SrSm2Al2O7 (I4/mmm) was studied in r²SCAN, where its E_f equals -3.5 eV/atom. Within HSE, tetragonal Ba2 Se2 Te1 (#139) is found to have a computed minimum direct band gap of 2.36 eV.